DFT results

r²SCAN predicts that the (001) facet of Ag3Au in Cmcm (9.4 Å film) has a mean distance to the nearest neighbour of 2.885 Å, a distance between the film's outermost nuclei of 7.142 Å and a shortest distance between two atoms of 2.879 Å.